Q: What does DFT (PBEsol) give for the (0 1 0) surface plane of Cu₅Rh (C2/m) (5.4 Å thick film)?
A: The workfunction is 4.87 eV.

Task: estimate the HSEsol result for the (0 1 0) surface plane of Pd₂Se₃ (Pbcn) (9.8 Å thick film).
Answer: computed E_gap 0.00 eV